Simulation summary

Q: What does r²SCAN give for Pd2PtSn (P4/mmm) (remark: without LO-TO splitting)?
A: The maximum zone-center phonon frequency (no LO-TO splitting) is 195 1/cm.

Task: estimate the r²SCAN result for Ba2MnZn2As2O2 (I4/mmm) (+1% biaxial strain in the (001) plane, other dimensions held).
Answer: total magnetic moment per atom 0.5 Bohr magnetons per atom

Q: What does SevenNet-0 (machine-learned potential) give for monoclinic CdPbSSe (C2/m, no. 12) (remark: without LO-TO splitting)?
A: The maximum zone-center phonon frequency (no LO-TO splitting) is 213 1/cm.

Q: What does vdW-DF2 give for tetragonal GaInNa2Te4 (I-42m, no. 121)?
A: The formation enthalpy is -0.6 eV per atom.

Q: What does HSE06 give for rhombohedral ordered Sn0.5Ge2.5C (R3m, no. 160)?
A: The volume per atom is 19 A^3/atom.

Q: What does MACE-MPA-0 (machine-learned potential) give for orthorhombic Cd3CaO4 (Cmmm, no. 65)?
A: The formation enthalpy is -1.7 eV per atom.

Q: What does PET-MAD-S 1.6 (machine-learned potential) give for trigonal BiZnRbF6 (P312, no. 149)?
A: The compression modulus is 30 GPa.

Q: What does r²SCAN give for Ru3Pt2Ni (P4/mmm) (+1.5% biaxial strain in the (100) plane, other dimensions held) (remark: without LO-TO splitting)?
A: The maximum zone-center phonon frequency (no LO-TO splitting) is 228 1/cm.